DFT results

Formula & Symmetry & System & Functional & Remark & Result \\
\hline
orthorhombic Ti-Ga compound Ti$_{2}$Ga & #63 & - & GGA-PBEsol & - & DOS within ~0.2 eV of E$_{F}$ 1.010 states/eV per atom \\
BaCu2Al & P63/mmc & (10-10) surface, 7.4 Å film & HSE06 hybrid DFT & - & DOS within ~0.2 eV of E$_{F}$ 0.445 states/eV per atom \\
tetragonal Ag-Cu compound AgCu & #123 & (1 1 0) face, 6.1 Å slab & r2SCAN meta-GGA & doubtful & DOS within ~0.2 eV of E$_{F}$ 0.243 states/eV per atom \\
tetragonal Pt-Cu-Al compound Pt$_{2}$CuAl & #139 & (1 0 0) face, 4.0 Å slab & HSE06 hybrid DFT & - & DOS within ~0.2 eV of E$_{F}$ 0.223 states/eV per atom \\
tetragonal BaNiZnAs$_{2}$ (barium nickel zinc arsenide) & #119 & (1 0 0) face, 6.1 Å slab & vdW-DF & - & DOS within ~0.2 eV of E$_{F}$ 0.744 states/eV per atom \\
tetragonal TaMoN (tantalum molybdenum nitride) & #129 & - & HSE06 hybrid DFT & - & DOS within ~0.2 eV of E$_{F}$ 0.216 states/eV per atom \\
tetragonal Zr-Ti-Pd-In compound ZrTiPdIn & #99 & (1 1 0) face, 10.6 Å slab & GGA-PBEsol & - & DOS within ~0.2 eV of E$_{F}$ 0.961 states/eV per atom \\
orthorhombic Mg-Tb-Ni compound MgTbNi & #63 & (0 0 1) face, 5.9 Å slab & GGA-PBEsol & - & DOS within ~0.2 eV of E$_{F}$ 3.086 states/eV per atom; electron spin polarization in an energy window around E$_{F}$ -73.57 %; largest local magnetic moment (spin contribution) 5.896 μ_B \\
WMo4Si3 & I4/mcm & (101) surface, 4.4 Å film & MVS & - & DOS within ~0.2 eV of E$_{F}$ 0.721 states/eV per atom \\
hexagonal Y-Sc-Ir compound YScIr & #189 & (10$\bar{1}$0) face, 6.1 Å slab & GGA-PBEsol & - & DOS within ~0.2 eV of E$_{F}$ 1.197 states/eV per atom \\
tetragonal Rh-Cu compound Rh$_{4}$Cu & #87 & - & WC & - & DOS within ~0.2 eV of E$_{F}$ 1.181 states/eV per atom \\
monoclinic Hf$_{2}$Zr$_{3}$Se$_{4}$Te$_{6}$ & #8 & nanosheet, 1L & rVV10 & - & DOS within ~0.2 eV of E$_{F}$ 0.222 states/eV per atom \\